Calculated properties

orthorhombic AsTaF8 (Cmmm), under 2 GPa pressure | optB88-vdW (remark: doubtful) | harmonic mean of the directional hole effective masses: 2.277 m_e